Computed values

When Cd<sub>2</sub>ZnCl<sub>6</sub> (space group C2/m, no. 12) is calculated with PET-OMat-S+D3(BJ) (machine-learned potential), the B<sub>0</sub> is 22 GPa.